DFT results

With r2SCAN+rVV10, we obtain for tetragonal Ta$_{5}$SnAs$_{4}$ (I4$_{1}$) a crystal density of 12.24 g/cm^3, a formation energy with respect to competing phases of 147 meV atom⁻¹, an E$_{coh}$ per atom of 6.14 eV/atom and a DOS at the Fermi level of 0.34 per eV per atom.

Calculations on trigonal CoNi$_{2}$BeSi$_{2}$ (P$\bar{3}$m1) with r2SCAN meta-GGA yield a crystal density of 6.64 g/cm^3, a formation energy with respect to competing phases of 67 meV atom⁻¹, an E$_{coh}$ per atom of 4.97 eV/atom and a DOS at the Fermi level of 0.32 per eV per atom.

Calculations on Ba2CuAsF2 (P63/mmc) with r2SCAN meta-GGA yield a crystal density of 5.56 g/cm^3, a formation energy with respect to competing phases of 28 meV atom⁻¹ and an E$_{coh}$ per atom of 4.62 eV/atom.

Calculations on hexagonal V$_{2}$GaN (P6$_{3}$/mmc) with r2SCAN meta-GGA yield a maximum local magnetic moment of 0.81 μB, a μ_0M_s of 0.00 T, an abs(P(E$_{F}$)) of 0.0 % and a min(E$_{non}$-FM) − E$_{FM}$ of -10 meV per magnetic atom.